DFT results

Task: estimate the DFT-LDA result for a free-standing 2D crystal of Sn5Mg3O8 (No. 35) (2 monolayers).
Answer: harmonic mean of the directional hole effective masses 1.073 m_e

Task: estimate the mBEEF result for a cadmium-on-tantalum substitution in CrB-type tantalum monoboride (1 of 14 replaced) (remark: doubtful: it includes the strain energy of another functional's geometry).
Answer: substitution energy E_sub 4.63 eV

Task: estimate the r2SCAN meta-GGA result for ordered Ta2.5Nb1.5N3 (No. 12).
Answer: compression modulus 319 GPa

Task: estimate the r2SCAN meta-GGA result for Ni6Sc2B (No. 225).
Answer: lattice parameter along the a axis 7.510 angstrom, crystallographic density D_x 7.101 g/cm³, ⟨d_NN⟩ 2.117 angstrom and minimum nearest-neighbour distance 1.963 angstrom

Q: What does HSE06 hybrid DFT give for a neutral titanium self-interstitial in PdTi5 (No. 123) (24 atoms/cell)?
A: The D(E) averaged from about 0.4 eV below to about 0.4 eV above E_F is 0.699 states/eV per atom.

Task: estimate the HSE06 hybrid DFT result for neutral aluminum on the gallium site (site 1 of 3) in ordered Ga0.75Al0.25N (No. 42) (32 atoms/cell).
Answer: average nearest-neighbor outward relaxation at the defect site -0.049 angstrom and max. displacement of host atoms 0.051 angstrom

Q: What does HSE06 hybrid DFT give for ordered In0.25Al0.75Sb (No. 1)?
A: The mean atomic volume is 30.7 A^3/atom.

Q: What does vdW-DF2 give for a tin-on-antimony substitution in InHf6Sb (No. 200) (1 of 4 replaced)?
A: The substitution energy E_sub is 0.05 eV.